{"formula": "zinc-blende ZnS", "sg": "F-43m", "case": "interstitial Mn", "xc": "DD-RSH-CAM", "nearest-neighbour Mn–S distance, charge state +2 [angstrom]": 2.36, "nearest-neighbour Mn–S distance, charge state +1 [angstrom]": 2.34}
{"formula": "ordered GeSe₀.₂₅S₀.₇₅", "sg": "P-1, triclinic", "case": "titanium interstitial, ordered alloy, Ti chemical potential of 0 eV with respect to elemental titanium", "xc": "r2SCAN+rVV10 with HSE06 band edges", "remark": "a lower state may be missing; not checked against measurements", "energy of formation for net charge +4 with the electron chemical potential at the VBM [eV]": -2.01, "energy of formation for net charge +3 with the electron chemical potential at the VBM [eV]": -1.86, "energy of formation for net charge +1 with the electron chemical potential at the VBM [eV]": -0.40, "energy of formation for net charge -1 with the electron chemical potential at the VBM [eV]": 1.83, "energy of formation for net charge -2 with the electron chemical potential at the VBM [eV]": 3.21}
{"formula": "substitutional vanadium on an ruthenium site in a-Ru₃₇Ta₃₇N₂₆", "case": "averaged over the different sites", "xc": "PBEsol on r2SCAN geometries", "remark": "not checked against measurements; a learned potential made the glass; only 2 sites gave a value", "E_sub with μ_V and μ_Ru set to the bulk elements [eV]": -0.10}
{"formula": "InCl₂F···SiClF₃ product complex formed by gas-phase ligand exchange between InCl₃ and SiF₄", "case": "total electron spin 0", "xc": "PW6B95-D3(BJ)//ωB97X-D3(BJ)", "remark": "not checked against measurements", "enthalpy minus the summed enthalpies of the isolated reactants, all at 298 K [kJ mol⁻¹]": 80.8}